pair of neutral Ar and Ni atoms in vacuum, lowest electronic state found, relative to the separate atoms by scalar-relativistic ωB97M-V (remark: not checked against measurements) => interaction potential at an internuclear distance of 1.8 Å 1.849 eV, interaction potential at an internuclear distance of 2 Å 0.930 eV, interaction potential at an internuclear distance of 2.2 Å 0.439 eV, interaction potential at an internuclear distance of 2.4 Å 0.235 eV, interaction potential at an internuclear distance of 2.6 Å 0.143 eV, interaction potential at an internuclear distance of 2.8 Å 0.097 eV
m-hafnium(IV) oxide, hydrogen interstitial, in the lowest form on its migration path by GGA-PBEsol (remark: a rival form or path lies close; not checked against measurements) => relaxation volume at charge +1, Fermi level at the top of the valence band -0.6 Å^3, relaxation volume at charge +1, Fermi level at the bottom of the conduction band 0.9 Å^3
V_N defect in the interface region of Al₂O₃ on GaN(0001), 1.5 Å into the GaN from interface 1, the Ga face, (0001), of GaN against Al2O3, at a site bonded to 4 Ga by HSE06 hybrid DFT (remark: one site in one model; one charge is only metastable; the defect moves or rebonds away from this site; includes a wider rearrangement of the stack; this method missed its lab check; includes rebonding) => trap energy ET − Ev in GaN band-edge reference, vertical transition 0 → +1 1.74 eV, reorganisation energy released in charge state +1 after vertical charge transition from 0 2.16 eV, ΔQ between the relaxed geometries of charge states +1 and 0 16.8 amu^½ Å
wolfram (W), substitutional germanium impurity by GGA-PBEsol (remark: this method missed its lab check) => change in defect formation energy at -1.5% volumetric strain under hydrostatic deformation -46 meV, change in defect formation energy at +1.5% volumetric strain under hydrostatic deformation 37 meV, formation energy relative to the unstrained crystal at -2% biaxial strain in the (110) plane -114 meV, formation energy relative to the unstrained crystal at +2% biaxial strain in the (110) plane 18 meV, change in defect formation energy at -1% strain under uniaxial stress along [100] -23 meV, change in defect formation energy at +1% strain under uniaxial stress along [100] 2 meV
tantalum at a Σ13 (431)[1̄11] symmetrical tilt grain boundary in body-centered cubic molybdenum, substituting for Mo, 3.95 solute atoms per nm² by PBEsol + Landauer transport (remark: the same calculation in r2SCAN missed its lab check on pure metals' clean boundaries; may not be converged) => added area-specific resistance vs. the undoped boundary -0.002 fΩ m², resistance–area product (RA) 0.768 fΩ m², average reflection probability R 48.5 %, Landauer G/A 0.6309 ×10¹⁵ S/m²
gas-phase reaction Si(CH3)3(N(CH3)2) + Si(NH2)4 → Si(CH3)3(NHSi(NH2)3) + HN(CH3)2, second reactant: a molecular model of an amino group; surface modeled: silicon nitride by ωB97X-D3(BJ) => Si-N distance (new bond, first product) 1.74 Å, MBO of the newly formed Si–N bond in product 1 1.07, Hirshfeld atomic charge of the silicon at the reaction centre in the first product 0.42 e, H-N bond length in the second product (bond formed by the reaction) 1.01 Å, MBO of the newly formed H–N bond in product 2 0.98
aqueous cleavage of the Si-H bond of Si(BH3⁻)(SiH3)(OH)-H (a cluster model of silicon with boron) by water, 3 further explicit waters, in pure water, an alternative to the lowest path found, dissociative path by ωB97M-V/C-PCM//B3LYP-D4 (remark: this method missed its lab check; rough, as a constrained structure stands in for a saddle) => Gibbs free energy barrier at 25 °C (largest rise from the reactants or any preceding minimum) 154.5 kJ/mol
ScCuSi (P-62m), r2SCAN structure by HSE06 + Boltzmann transport with a constant relaxation time (remark: the same calculation in r2SCAN missed its lab check on Hall coefficients for a constant mean free path; so anisotropic that a polycrystal's value can lie far from the mean) => normal Hall coefficient at 295 K (low field along a, negative for n-type conduction) -5.24 ×10⁻¹⁰ m³/C, low-field ordinary Hall coefficient RH at 295 K for B ∥ c 34.2 ×10⁻¹⁰ m³/C, ordinary Hall effect (OHE) coefficient averaged over orientations at 295 K (weak field, negative for electrons) 7.90 ×10⁻¹⁰ m³/C
pristine Ru(0001), reaction Ru(tmm)(CO)3 → Ru(tmm)(CO)2* + CO* (Ru(tmm)(CO)3 = tricarbonyl(trimethylenemethane)ruthenium) at a full inhibitor layer of 1,2,4-triazole (bound by triazole → C2H3N3*; 3.8 per nm²), 1.57 nm² cell by r2SCAN+rVV10 (remark: an unconfirmed saddle; the inhibitors move aside, over an unknown barrier) => Bader charge of the reacting C atom at the transition state 0.63 e
the reaction CH3C(O)NCH2* + O* → CH3C(O)NCH* + OH* on Cu(111) by RPBE//rev-vdW-DF2 => ETS − EIS, with the reactants adsorbed separately as the initial state 0.99 eV
gas-phase dissociative electron attachment e⁻ + Mn(MeCp)(CO) → Mn(CO) + MeCp⁻ by B2GP-PLYP-D3(BJ)//ωB97X-D3(BJ) (remark: not checked against measurements; spin-contaminated; a ligand is only loosely held, with no true bond) => thermochemical threshold at 0 K 0.92 eV
amorphous oxide with a metal composition of In:Ga:Zn = 5:1:6, O atom (bonded to 2 In and 2 Zn; 2.99 Å from the defect) at an O vacancy holding one H (charge +1; as H on metal; the missing O was bonded to 1 In, 1 Ga and 1 Zn; nearest metals Ga at 1.8 Å, In at 2.0 Å, Zn at 2.8 Å, In at 3.4 Å and Zn at 3.7 Å) by r2SCAN meta-GGA (remark: not checked against measurements; a learned potential made the glass; without the cell's charged background, about 0.2 eV higher per unit of positive charge; with the core hole its sign may differ) => initial-state O 1s core-level shift (CLS) from the mean O binding energy in the defect-free film 0.19 eV, initial-state O 1s core-level binding energy shift relative to the same atom in the defect-free structure 0.00 eV
CsCl-type NiAl(110) / one sheet of 2H-MoS2 / CsCl-type NiAl(110) junction, listed from the bottom up, matched at 9:12:9 surface cells, strained by up to 1.7%, each crystal's close-packed rows turned from the last one's by 14° then 14°, taking the sheet's zigzag rows by r2SCAN+rVV10 (remark: an idealized interface) => interlayer spacing (between the 2H-MoS2 and the upper NiAl) 2.37 Å, shortest S-Al distance (between the 2H-MoS2 and the upper NiAl) 2.46 Å, shortest S-Ni distance (between the 2H-MoS2 and the upper NiAl) 2.24 Å
borophosphosilicate glass with three B and two P to 14 Si (modelled as Si28B6P4O75), one Cl2 molecule, at one cell's bottleneck, in a ring of 5 Si, 1 B, 1 P and 7 O atoms, centred 2.19 Å from the nearest atom of the undisturbed glass, closest contact Cl to B 2.56 Å by PBE0-D3(BJ) on r2SCAN+rVV10 geometries (remark: not checked against measurements; the glass is a bond-switching model) => Ea for permeation (highest transition state on the easiest route through the glass vs. the free gas) 1.30 eV, diffusion activation energy ED (maximum along the most favourable pathway through the glass, measured from the most stable site) 1.67 eV
5-layer stack of GaSe in AbbA BccB AbbA BccB AbbA stacking, sites lettered from the bottom, anions in capitals by HSE06-D3(BJ) on r2SCAN+rVV10 geometries (remark: not checked against measurements) => potential step ΔV (upper minus lower vacuum) 0.0 mV, perpendicular 2D polarization P⊥ (positive from bottom to top) 0.000 pC/m
the reaction AlClI3* → AlI3* + Cl* on Al/Co-terminated CoAl(110) by harmonic transition-state theory on optB88-vdW//rev-vdW-DF2 (remark: the same calculation in rev-vdW-DF2 missed its lab check on barriers; an adsorbate has partly split; a lower path, on which other bonds change too, may exist; the saddle is mainly another motion than the bond's breaking) => log10(k_rev/s⁻¹) at 300 °C, per site at unit coverages -0.3